Simulation summary

Q: What does DFT-r2SCAN give for LiGdW2O8 (I-4)?
A: The maximum atomic magnetic moment μ$_{max}$ is 6.89 μ_B, the μ$_{0M}$ is 0.54 T and the magnetic energy difference ΔE = E$_{other}$ − E$_{FM}$ (lowest-energy other order) is 0.0 meV per magnetic atom.

Task: estimate the DFT-r2SCAN result for Lu$_{3}$PdAg$_{2}$Al$_{3}$ (P-62m).
Answer: total magnetic moment per atom 0.00 Bohr magnetons per atom

Q: What does r2SCAN+rVV10 give for RhMoCl$_{6}$ (P2/c)?
A: The maximum atomic magnetic moment μ$_{max}$ is 1.93 μ_B, the μ$_{0M}$ is 0.00 T and the magnetic energy difference ΔE = E$_{other}$ − E$_{FM}$ (lowest-energy other order) is -78 meV per magnetic atom.

Q: What does r2SCAN+U give for La$_{2}$MgCoO$_{6}$ (P2$_{1}$/c)?
A: The formation energy from the elements is -2.88 eV per atom.